PbHgS₂ [P3m1, No. 156], at 2 GPa by GLLB-SC => hole mass (harmonic mean over directions) 0.722 m_e
silver aluminum sulfide [Amm2, No. 38], on the lattice of AgAlSe2 by r2SCAN (remark: doubtful: a control may not isolate what it is meant to, or may not be quite as described) => median energy of the optical transitions 5.957 eV